First-principles data

1. SiH3SiH2 on amidinate-precovered (1.3 iPr-amd nm⁻²) Si-terminated CoSi2(111), 1.49 nm² cell, iPr-amd: N,N'-diisopropylacetamidinate: r²SCAN+rVV10//rev-vdW-DF2 (remark: the same calculation in rev-vdW-DF2 missed its lab check on clean surfaces; a bond is so stretched that an adsorbate may be little more than its pieces; the clean surface was searched harder than the layer; the clean surface's cell may differ in width) change in E_ads with respect to the pristine surface (positive = less strongly bound) 0.70 eV
2. SiH3CH3 adsorbed on the Si-terminated (111) face of C54-type TiSi2 after preadsorption of 17.6 Ti atoms per nm², in-plane cell area 1.36 nm²: rev-vdW-DF2 (remark: this method missed its lab check on clean surfaces; the program warned about an electronic state; an adsorbed state may be short-lived; it may split as it lands; it binds differently on the clean surface) change in E_ads with respect to the pristine surface (positive = less strongly bound) -1.78 eV